DFT results

Q: What does HSE06 hybrid DFT give for tetragonal ordered Mg0.5Zn0.5O (P4/mmm, no. 123) (external pressure of 15 GPa)?
A: The theoretical band gap is 3.80 eV.
When Mg0.5Zn0.5O (alloy) is measured, the band gap is 4.5 eV (film, metastable solid solution).

Q: What does HSE06 hybrid DFT give for trigonal ZnLaPt2Al2 intermetallic (P-3m1, no. 164)?
A: The lowest optical phonon at the zone centre (negative if imaginary) is 63.44 cm⁻¹.

Task: estimate the r2SCAN+D3(BJ) result for rhombohedral BaSe2O6 (R3, no. 146).
Answer: volume 23.8 Å³ per atom

Task: estimate the PET-OMAD-S (machine-learned potential) result for tetragonal vanadium tungsten boride (VW2B2) (P4/mbm, no. 127).
Answer: shear modulus (Hill average) 189.2 GPa, Young's modulus (Hill average) 467.9 GPa, elastic constant C11 533.9 GPa, elastic constant C12 162.4 GPa, elastic constant C13 190.0 GPa and elastic constant C33 507.7 GPa

Task: estimate the SevenNet-l3i5 (machine-learned potential) result for hexagonal Nb4B2SnSb (P-6m2, no. 187).
Answer: volume 16.7 Å³ per atom

Q: What does DFT (PBEsol) give for monoclinic TaW2Ti intermetallic (Pm, no. 6)?
A: The density of states within about 0.2 eV of the Fermi level is 1.041 states/eV per atom, the mean Fermi velocity is 4.053 10⁵ m/s, the shear modulus (Hill average) is 82.11 GPa, the Young's modulus (Hill average) is 220.5 GPa, the Drude plasma energy (mean over directions) is 6.304 eV and the resistivity times mean free path, ρλ (mean over directions) is 6.573 10⁻¹⁶ Ω m².

Task: estimate the r2SCAN meta-GGA result for monoclinic silver tin lead bromide (Ag2SnPbBr6) (Cm, no. 8) (biaxially strained by +2% in the (001) plane).
Answer: lowest optical phonon at the zone centre (negative if imaginary) 16.42 cm⁻¹, mean electronic relative permittivity 3.918 and long-wavelength refractive index (mean over directions) 1.979

Task: estimate the PET-OMat-S (machine-learned potential) result for tetragonal Al2BP2As (I-4m2, no. 119) (under uniaxial strain of +2% in the [100] direction, other dimensions fixed).
Answer: energy relative to the unstrained cell 3.751 meV/atom and uniaxial stress, positive in tension 3.207 GPa